Calculations on K4FrBr5 (space group Immm, no. 71) with DFT (PBEsol) (remark: without LO-TO splitting) yield a highest phonon wavenumber at q = 0 (without LO–TO splitting) of 138 cm⁻¹.
With HSE06 hybrid DFT, we obtain for NbMoSi (space group P-62m) a ΔEf of -0.65 eV/atom.
Calculations on Na2PbGeS4 (space group I-42m) with PBE0 yield a V/N of 24.3 A^3/atom.
With r2SCAN meta-GGA, we obtain for Ti4ZrV3Ge4 (space group I-42m) a N(E) within ~0.4 eV of EF of 0.679 states/eV per atom, a Voigt–Reuss–Hill shear modulus of 52.03 GPa, a VRH-averaged elastic modulus E of 139.5 GPa, a Γ-point frequency of the computational cell's topmost phonon branch of 352.5 cm⁻¹, a ν_VRH of 0.341 and a longitudinal sound speed in the polycrystalline material of 5.831 km/s.